Calculated properties

When GaAl2InAs3Sb (space group P1, No. 1) (P1 site ordering, fraction of unlike pairs = 54%) is calculated with LDA (remark: doubtful: it includes the strain energy of another functional's geometry), the energy per atom referenced to the Cm-ordered phase with 54% unlike pairs is -5.214 meV atom⁻¹.